Relaxed structures from a DFT study of SiHCl3 adsorbed on Si-terminated tetragonal WSi2(112) precovered with 8.0 Cl per nm²

They can include metastable forms and reference structures, such as a clean host or a free molecule. Learned potentials proposed many of the starting structures, and made any amorphous part.

A slab (Cl13HSi61W24), relaxed in rev-vdW-DF2 with the first 48 atoms held:
99
Lattice="12.8777 0 0 -3.2607 9.6582 0 0 0 27.5" pbc="T T F"
Si 3.079 3.092 6
Si 9.518 3.092 6
Si -0.154 6.311 6
Si 6.285 6.311 6
Si 3.051 9.531 6
Si 9.49 9.531 6
Si 5.51 2.3 6.67
Si 11.949 2.3 6.67
Si 2.276 5.519 6.67
Si 8.715 5.519 6.67
Si -0.957 8.739 6.67
Si 5.482 8.739 6.67
W 1.479 1.485 7.322
W 7.918 1.485 7.322
W 4.685 4.705 7.322
W 11.124 4.705 7.322
W 1.451 7.924 7.322
W 7.89 7.924 7.322
Si 3.887 0.671 7.973
Si 10.326 0.671 7.973
Si 0.654 3.89 7.973
Si 7.093 3.89 7.973
Si 3.86 7.109 7.973
Si 10.299 7.109 7.973
Si 3.085 3.098 8.643
Si 9.524 3.098 8.643
Si -0.148 6.317 8.643
Si 6.29 6.317 8.643
Si 3.057 9.537 8.643
Si 9.496 9.537 8.643
W 5.493 2.283 9.294
W 11.932 2.283 9.294
W 2.26 5.503 9.294
W 8.699 5.503 9.294
W -0.973 8.722 9.294
W 5.465 8.722 9.294
Si 1.462 1.468 9.946
Si 7.901 1.468 9.946
Si 4.668 4.688 9.946
Si 11.107 4.688 9.946
Si 1.435 7.907 9.946
Si 7.874 7.907 9.946
Si 3.893 0.676 10.616
Si 10.332 0.676 10.616
Si 0.66 3.896 10.616
Si 7.099 3.896 10.616
Si 3.866 7.115 10.616
Si 10.304 7.115 10.616
W 3.068 3.09 11.234
W 9.506 3.09 11.235
W 3.048 9.526 11.237
W 9.487 9.526 11.237
W -0.149 6.313 11.26
W 6.289 6.313 11.257
Si 2.278 5.513 11.872
Si 8.718 5.51 11.872
Si -0.953 8.761 11.881
Si 5.485 8.764 11.881
Si 5.504 2.287 12.007
Si 11.942 2.288 12.006
Si 1.447 1.477 12.804
Si 7.885 1.477 12.811
Si 4.67 4.675 12.775
Si 11.107 4.675 12.784
Si 1.438 7.901 12.793
Si 7.875 7.902 12.788
W 3.879 7.137 13.125
W 10.316 7.137 13.127
W 3.909 0.682 13.199
W 10.348 0.682 13.2
W 0.698 3.944 13.187
W 7.135 3.945 13.19
Si 3.078 3.089 13.817
Si 9.514 3.094 13.82
Si -0.206 6.286 13.839
Si 6.232 6.289 13.834
Si 3.066 9.496 13.834
Si 9.505 9.497 13.833
Si 2.397 5.55 14.473
Si 8.794 5.588 14.475
Si -0.89 8.745 14.507
Si 5.558 8.738 14.509
Cl -0.151 3.071 15.437
Si 4.646 1.437 15.464
Si 11.09 1.435 15.461
Cl 6.26 3.093 15.456
Cl 2.315 5.688 16.545
Cl 8.685 5.712 16.547
Cl -0.956 8.489 16.574
Cl 5.49 8.468 16.573
Cl 5.632 0.16 16.811
Cl 12.066 0.159 16.814
Cl 3.308 2.376 16.791
Cl 9.776 2.407 16.796
H -1.031 5.325 17.35
Si -0.784 5.101 18.789
Cl 0.229 3.343 19.051
Cl 0.327 6.645 19.542
Cl 10.31 5.01 19.785

A slab (Cl13HSi61W24), relaxed in rev-vdW-DF2 with the first 48 atoms held:
99
Lattice="12.8777 0 0 -3.2607 9.6582 0 0 0 27.5" pbc="T T F"
Si 3.079 3.092 6
Si 9.518 3.092 6
Si -0.154 6.311 6
Si 6.285 6.311 6
Si 3.051 9.531 6
Si 9.49 9.531 6
Si 5.51 2.3 6.67
Si 11.949 2.3 6.67
Si 2.276 5.519 6.67
Si 8.715 5.519 6.67
Si -0.957 8.739 6.67
Si 5.482 8.739 6.67
W 1.479 1.485 7.322
W 7.918 1.485 7.322
W 4.685 4.705 7.322
W 11.124 4.705 7.322
W 1.451 7.924 7.322
W 7.89 7.924 7.322
Si 3.887 0.671 7.973
Si 10.326 0.671 7.973
Si 0.654 3.89 7.973
Si 7.093 3.89 7.973
Si 3.86 7.109 7.973
Si 10.299 7.109 7.973
Si 3.085 3.098 8.643
Si 9.524 3.098 8.643
Si -0.148 6.317 8.643
Si 6.29 6.317 8.643
Si 3.057 9.537 8.643
Si 9.496 9.537 8.643
W 5.493 2.283 9.294
W 11.932 2.283 9.294
W 2.26 5.503 9.294
W 8.699 5.503 9.294
W -0.973 8.722 9.294
W 5.465 8.722 9.294
Si 1.462 1.468 9.946
Si 7.901 1.468 9.946
Si 4.668 4.688 9.946
Si 11.107 4.688 9.946
Si 1.435 7.907 9.946
Si 7.874 7.907 9.946
Si 3.893 0.676 10.616
Si 10.332 0.676 10.616
Si 0.66 3.896 10.616
Si 7.099 3.896 10.616
Si 3.866 7.115 10.616
Si 10.304 7.115 10.616
W 3.066 3.085 11.237
W 3.041 9.526 11.242
W 9.488 9.528 11.233
W 9.522 3.092 11.291
W -0.154 6.312 11.257
W 6.283 6.31 11.252
Si 2.24 5.532 11.896
Si 8.709 5.514 11.889
Si -0.934 8.709 11.916
Si 5.466 8.755 11.869
Si 5.504 2.282 12.02
Si 11.944 2.285 12.018
Si 11.142 4.698 12.639
Si 1.438 1.487 12.739
Si 1.452 7.917 12.709
Si 7.856 7.889 12.75
Si 7.888 1.488 12.789
Si 4.664 4.67 12.758
W 3.886 7.138 13.117
W 10.318 7.146 13.139
W 10.339 0.64 13.166
W 3.901 0.683 13.213
W 7.126 3.948 13.189
W 0.712 3.971 13.208
Si 3.112 3.078 13.809
Si 6.208 6.299 13.835
Si 3.051 9.479 13.831
Si 9.417 9.517 13.804
Si 9.473 3.227 13.86
Si -0.584 5.986 14.308
Si 2.546 5.448 14.475
Si 8.608 5.811 14.519
Si 5.511 8.785 14.503
Si -1.172 9.04 14.521
Si 10.977 1.918 15.148
Cl 0.039 2.904 15.438
Cl 6.295 3.046 15.442
Si 4.649 1.406 15.479
Cl -0.746 5.878 16.395
Cl 2.67 5.649 16.533
Cl 8.497 5.756 16.596
Cl 5.519 8.486 16.564
Cl -1.509 9.117 16.583
Cl 5.588 0.07 16.808
Cl 3.428 2.423 16.849
Cl 10.445 1.837 17.131
H 7.367 2.587 18.092
Cl 5.673 4.826 18.831
Si 6.98 3.325 19.308
Cl 8.657 4.131 20.159
Cl 6.083 2.04 20.62

A slab (Cl10Si60W24), relaxed in rev-vdW-DF2 with the first 48 atoms held:
94
Lattice="12.8777 0 0 -3.2607 9.6582 0 0 0 27.5" pbc="T T F"
Si 3.079 3.092 6
Si 9.518 3.092 6
Si -0.154 6.311 6
Si 6.285 6.311 6
Si 3.051 9.531 6
Si 9.49 9.531 6
Si 5.51 2.3 6.67
Si 11.949 2.3 6.67
Si 2.276 5.519 6.67
Si 8.715 5.519 6.67
Si -0.957 8.739 6.67
Si 5.482 8.739 6.67
W 1.479 1.485 7.322
W 7.918 1.485 7.322
W 4.685 4.705 7.322
W 11.124 4.705 7.322
W 1.451 7.924 7.322
W 7.89 7.924 7.322
Si 3.887 0.671 7.973
Si 10.326 0.671 7.973
Si 0.654 3.89 7.973
Si 7.093 3.89 7.973
Si 3.86 7.109 7.973
Si 10.299 7.109 7.973
Si 3.085 3.098 8.643
Si 9.524 3.098 8.643
Si -0.148 6.317 8.643
Si 6.29 6.317 8.643
Si 3.057 9.537 8.643
Si 9.496 9.537 8.643
W 5.493 2.283 9.294
W 11.932 2.283 9.294
W 2.26 5.503 9.294
W 8.699 5.503 9.294
W -0.973 8.722 9.294
W 5.465 8.722 9.294
Si 1.462 1.468 9.946
Si 7.901 1.468 9.946
Si 4.668 4.688 9.946
Si 11.107 4.688 9.946
Si 1.435 7.907 9.946
Si 7.874 7.907 9.946
Si 3.893 0.676 10.616
Si 10.332 0.676 10.616
Si 0.66 3.896 10.616
Si 7.099 3.896 10.616
Si 3.866 7.115 10.616
Si 10.304 7.115 10.616
W 3.068 3.09 11.235
W 9.507 3.089 11.235
W 3.048 9.526 11.237
W 9.487 9.526 11.236
W -0.149 6.313 11.258
W 6.29 6.313 11.257
Si 2.278 5.511 11.873
Si 8.716 5.512 11.873
Si -0.955 8.764 11.882
Si 5.485 8.763 11.881
Si 5.505 2.287 12.007
Si 11.944 2.286 12.008
Si 1.445 1.476 12.815
Si 7.884 1.476 12.814
Si 4.669 4.676 12.777
Si 11.108 4.675 12.77
Si 1.438 7.901 12.789
Si 7.877 7.901 12.791
W 3.878 7.137 13.126
W 10.318 7.136 13.126
W 3.911 0.681 13.2
W 10.349 0.681 13.199
W 0.696 3.946 13.189
W 7.135 3.946 13.189
Si 3.075 3.091 13.818
Si 9.514 3.088 13.818
Si -0.204 6.286 13.834
Si 6.235 6.286 13.834
Si 3.068 9.494 13.835
Si 9.507 9.494 13.834
Si 2.383 5.563 14.477
Si 8.831 5.553 14.476
Si -0.867 8.724 14.508
Si 5.568 8.726 14.508
Si 4.651 1.441 15.461
Si 11.09 1.436 15.461
Cl -0.185 3.1 15.455
Cl 6.258 3.099 15.454
Cl 2.281 5.691 16.548
Cl 8.737 5.682 16.548
Cl -0.934 8.451 16.572
Cl 5.501 8.452 16.573
Cl 5.648 0.17 16.807
Cl 12.092 0.166 16.805
Cl 3.312 2.374 16.792
Cl 9.751 2.363 16.795
